{"compound": "gas-phase reaction ZrEt(OMe)3 → ZrEt(OMe)2 + OMe", "method": "PBE0-D3(BJ)", "Zr-O distance to the leaving ligand in the reactant [Å]": 1.922, "total Wiberg-Mayer bond order to the leaving ligand": 0.98, "relaxed force constant of the bond that breaks [N/m]": 375, "Bader charge on the leaving ligand in the reactant [e]": -0.66, "electronic dissociation energy to unrelaxed fragments [kJ/mol]": 512}
{"compound": "gas-phase reaction ZrCl2(OH)2 → ZrCl2(OH) + OH", "method": "PBE0-D3(BJ)", "Zr-O distance to the leaving ligand in the reactant [Å]": 1.891, "total Wiberg-Mayer bond order to the leaving ligand": 1.09, "relaxed force constant of the bond that breaks [N/m]": 382, "Bader charge on the leaving ligand in the reactant [e]": -0.62, "electronic dissociation energy to unrelaxed fragments [kJ/mol]": 547}
{"compound": "gas-phase reaction Zr(OH) → Zr + OH", "method": "PBE0-D3(BJ)", "Zr-O distance to the leaving ligand in the reactant [Å]": 1.857, "total Wiberg-Mayer bond order to the leaving ligand": 1.32, "relaxed force constant of the bond that breaks [N/m]": 471, "Bader charge on the leaving ligand in the reactant [e]": -0.65, "electronic dissociation energy to unrelaxed fragments [kJ/mol]": 511}
{"compound": "gas-phase reaction ZrCl3(OtBu) → ZrCl3 + OtBu", "method": "PBE0-D3(BJ)", "Zr-O distance to the leaving ligand in the reactant [Å]": 1.856, "total Wiberg-Mayer bond order to the leaving ligand": 1.21, "relaxed force constant of the bond that breaks [N/m]": 472, "Bader charge on the leaving ligand in the reactant [e]": -0.52, "electronic dissociation energy to unrelaxed fragments [kJ/mol]": 521}
{"compound": "gas-phase reaction Zr(OtBu)4 → Zr(OtBu)3 + OtBu", "method": "PBE0-D3(BJ)", "Zr-O distance to the leaving ligand in the reactant [Å]": 1.925, "total Wiberg-Mayer bond order to the leaving ligand": 0.95, "relaxed force constant of the bond that breaks [N/m]": 375, "Bader charge on the leaving ligand in the reactant [e]": -0.66, "electronic dissociation energy to unrelaxed fragments [kJ/mol]": 507}
{"compound": "gas-phase reaction ZrCl3(OEt) → ZrCl3 + OEt", "method": "PBE0-D3(BJ)", "Zr-O distance to the leaving ligand in the reactant [Å]": 1.861, "total Wiberg-Mayer bond order to the leaving ligand": 1.18, "relaxed force constant of the bond that breaks [N/m]": 468, "Bader charge on the leaving ligand in the reactant [e]": -0.54, "electronic dissociation energy to unrelaxed fragments [kJ/mol]": 511}
{"compound": "the gas-phase reaction ZrCp2(OtBu)2 → ZrCp2(OtBu) + OtBu", "method": "PBE0-D3(BJ)", "Zr-O distance to the leaving ligand in the reactant [Å]": 1.933, "total Wiberg-Mayer bond order to the leaving ligand": 0.96, "relaxed force constant of the bond that breaks [N/m]": 326, "Bader charge on the leaving ligand in the reactant [e]": -0.65, "electronic dissociation energy to unrelaxed fragments [kJ/mol]": 448}
{"compound": "gas-phase reaction Zr(NMe2)2(OiPr)2 → Zr(NMe2)2(OiPr) + OiPr", "method": "PBE0-D3(BJ)", "Zr-O distance to the leaving ligand in the reactant [Å]": 1.938, "total Wiberg-Mayer bond order to the leaving ligand": 0.96, "relaxed force constant of the bond that breaks [N/m]": 328, "Bader charge on the leaving ligand in the reactant [e]": -0.66, "electronic dissociation energy to unrelaxed fragments [kJ/mol]": 509}